ferroelectric orthorhombic hafnia, substitutional tantalum impurity at the hafnium site neighboring a substitutional silicon impurity at the hafnium site, most stable geometry for each charge state by HSE06 (remark: the supercell may bias an open shell's anisotropy; not checked against measurements) → min eig(Pij), elastic dipole tensor, q = -2, EF − E_VBM = 0 (positive for expansion) 5.0 eV, P2 (principal elastic dipole components ordered P1 ≤ P2 ≤ P3, positive = expansive), q = -2, EF = E_VBM 6.6 eV, highest elastic dipole principal value for the defect with charge -2, Fermi level at the top of the valence band (expansion positive) 16.0 eV
a 4-atom Ni cluster on monolayer MoTe2, lowest heaped or upright form by r2SCAN+rVV10 (remark: an atom lies within the surface) → shortest Ni-Ni internuclear distance in the cluster 2.26 Å, shortest distance to a surface Te atom 2.34 Å, qB(cluster) -0.65 e, net spin magnetization of the cluster by Hirshfeld partitioning 0.0 Bohr magnetons, energy to detach the cluster from the support with its shape held frozen (positive if bound) 8.25 eV